1. Sc$_5$S$_7$ in C2/m, O dopant on a S site ($\mathrm{O_{S}}$) (site 4 of 4), 1 out of 21: DFT (PBEsol) DOS within ~0.4 eV of E$_F$ 0.242 states/eV per atom
2. Co$_3$PtAl$_4$ in R3: DFT-LDA DOS within ~0.4 eV of E$_F$ 0.829 states/eV per atom, largest atomic spin magnetic moment 0.000 μB
3. Sc2Ni3Zn in P63/mmc: HSE06 hybrid DFT DOS within ~0.4 eV of E$_F$ 0.461 states/eV per atom
4. MgV$_2$O$_4$ in R3m, Al dopant on a Mg site ($\mathrm{Al_{Mg}}$) (4-fold site), 1 out of 4: r2SCAN+rVV10 DOS within ~0.4 eV of E$_F$ 0.337 states/eV per atom, spin polarization P close to the Fermi level 99.96 %, M$_{tot}$ per cell 17 μB, largest atomic spin magnetic moment 1.802 μB
5. Ti$_2$Rh in I4/mmm, In dopant on a Rh site ($\mathrm{In_{Rh}}$), In doping level: 20%: HSEsol DOS within ~0.4 eV of E$_F$ 0.421 states/eV per atom
6. Ag6Al in C2/m: HSE06 hybrid DFT DOS within ~0.4 eV of E$_F$ 0.234 states/eV per atom
7. Ti$_3$InS$_6$ in R$\bar{3}$, Al dopant on an In site ($\mathrm{Al_{In}}$), 1 out of 4: DFT (PBEsol) DOS within ~0.4 eV of E$_F$ 0.527 states/eV per atom
8. Ti$_2$Mn$_2$Ir$_2$GaSi in P$\bar{4}$m2: r2SCAN meta-GGA DOS within ~0.4 eV of E$_F$ 0.542 states/eV per atom, spin polarization P close to the Fermi level -71.83 %, largest atomic spin magnetic moment 0.608 μB
9. SrPdRhGe2 in P4/nmm, neutral Sr vacancy, 30-atom cell: vdW-DF3-opt2 DOS within ~0.4 eV of E$_F$ 0.467 states/eV per atom
10. Ru$_2$Co$_2$CuAl$_5$ in P4/mmm, neutral Ru antisite on the Al site ($\mathrm{Ru_{Al}}$) (next to 6 Al, 4 Cu and 4 Ru), 40-atom supercell: HSE12s DOS within ~0.4 eV of E$_F$ 0.241 states/eV per atom
11. La$_3$SeS$_2$ in P$\bar{3}$m1, neutral La vacancy ($\mathrm{V_{La}}$) (next to 6 S), 24-atom supercell: DFT (PBEsol) DOS within ~0.4 eV of E$_F$ 0.496 states/eV per atom
12. Ca2Pt3CuGa4 in P-4m2: HSEsol DOS within ~0.4 eV of E$_F$ 0.368 states/eV per atom
13. ordered Ta$_{0.5}$Nb$_{0.5}$N in P321, neutral N vacancy ($\mathrm{V_{N}}$) (next to 3 Nb and 2 Ta), 36-atom supercell: DFT (PBEsol) DOS within ~0.4 eV of E$_F$ 0.223 states/eV per atom
14. NiMoAlB$_2$ in C2/m: SOGGA DOS within ~0.4 eV of E$_F$ 0.379 states/eV per atom
15. MnFe$_9$Co$_2$ in P4/mmm: DFT (PBEsol) DOS within ~0.4 eV of E$_F$ 0.966 states/eV per atom, spin polarization P close to the Fermi level 18.91 %, largest atomic spin magnetic moment 2.540 μB
16. Mg$_2$Sc$_2$Ag$_3$Zn in P$\bar{4}$m2: AM05 DOS within ~0.4 eV of E$_F$ 0.591 states/eV per atom
17. Fe$_7$InN$_2$ in Fm$\bar{3}$m: DFT (PBEsol) DOS within ~0.4 eV of E$_F$ 1.164 states/eV per atom, spin polarization P close to the Fermi level -29.15 %, largest atomic spin magnetic moment 3.010 μB
18. ordered In$_{0.75}$Ga$_{0.25}$ in Fmmm: r2SCAN+D3(BJ) DOS within ~0.4 eV of E$_F$ 0.384 states/eV per atom
19. MgPt6Bi in P4/mmm, neutral Mg interstitial, 32-atom cell: r2SCAN+SOC DOS within ~0.4 eV of E$_F$ 0.468 states/eV per atom
20. Mg$_2$ZrFeRh$_4$ in P4/mmm, Li dopant on a Mg site ($\mathrm{Li_{Mg}}$) (site 1 of 2), 1 out of 8: r2SCAN meta-GGA DOS within ~0.4 eV of E$_F$ 0.325 states/eV per atom, spin polarization P close to the Fermi level -1.17 %, M$_{tot}$ per cell 17.05 μB, largest atomic spin magnetic moment 3.482 μB
21. Zr3Ni in Cmcm, Cu substituting for Ni, 1 in 6: DFT-LDA DOS within ~0.4 eV of E$_F$ 1.117 states/eV per atom
22. Pt2Cu3Al4 in P2/m, neutral Cu vacancy (next to 5 Al, 2 Cu and 3 Pt), 36-atom cell: r2SCAN+SOC DOS within ~0.4 eV of E$_F$ 0.348 states/eV per atom
23. Ta$_2$NbFe$_9$ in R$\bar{3}$m: r2SCAN meta-GGA DOS within ~0.4 eV of E$_F$ 0.806 states/eV per atom, spin polarization P close to the Fermi level -3.03 %, largest atomic spin magnetic moment 2.551 μB
24. UReB$_3$ in P6$_3$/mmc, La dopant on a U site ($\mathrm{La_{U}}$), 1 out of 6: LDA+SOC DOS within ~0.4 eV of E$_F$ 0.543 states/eV per atom
25. MnCr$_2$TeO$_8$ in Cmmm, neutral O vacancy ($\mathrm{V_{O}}$) (next to 2 Cr and 1 Mn), 24-atom supercell: r2SCAN meta-GGA (remark: not the ground state) DOS within ~0.4 eV of E$_F$ 0.231 states/eV per atom, spin polarization P close to the Fermi level 54.14 %, M$_{tot}$ per cell 17.45 μB, largest atomic spin magnetic moment 3.262 μB
26. BaZnGa2Al in I-4m2, neutral Al interstitial, 25-atom cell: DFT (PBEsol) DOS within ~0.4 eV of E$_F$ 0.292 states/eV per atom
27. TaTiSi in P4/mbm: DFT (PBEsol) DOS within ~0.4 eV of E$_F$ 0.615 states/eV per atom, G$_{VRH}$ 127.7 GPa, Young's modulus E in the Hill approximation 312.4 GPa, elastic stiffness coefficient c$_{11}$ 325.6 GPa, elastic stiffness coefficient c$_{12}$ 134.2 GPa, elastic stiffness coefficient c$_{13}$ 108.6 GPa
28. WMo4Rh5 in P4/mmm, Pd substituting for Rh (site 3 of 3), 5% Pd: r2SCAN+D3(BJ)+SOC DOS within ~0.4 eV of E$_F$ 0.606 states/eV per atom
29. 2H-niobium diselenide, Cl dopant on a Se site ($\mathrm{Cl_{Se}}$), 1 out of 16: rMGGAC (remark: doubtful: the cells may differ in a second way, such as a distortion that only some of them made, so their differences needn't come from the stated change) DOS within ~0.4 eV of E$_F$ 0.564 states/eV per atom
30. Cr$_2$Co in I4/mmm, Rh dopant on a Co site ($\mathrm{Rh_{Co}}$), 1 out of 9: HSE06 hybrid DFT DOS within ~0.4 eV of E$_F$ 0.483 states/eV per atom
31. Ni5InP in P4/mmm, Sb substituting for P, 1 in 4: HSE06 hybrid DFT DOS within ~0.4 eV of E$_F$ 0.180 states/eV per atom
32. TaSn$_4$Se$_{10}$ in P$\bar{3}$m1, Te dopant on a Se site ($\mathrm{Te_{Se}}$) (site 2 of 5), 1 out of 30: r2SCAN-L (remark: doubtful) DOS within ~0.4 eV of E$_F$ 0.209 states/eV per atom